DFT results

Within EAM (force field), Fe2CoPd2Ni3 (space group Pmm2) is found to have a lowest Γ-point phonon frequency excluding acoustic modes (imaginary reported as negative) of 116.0 1/cm.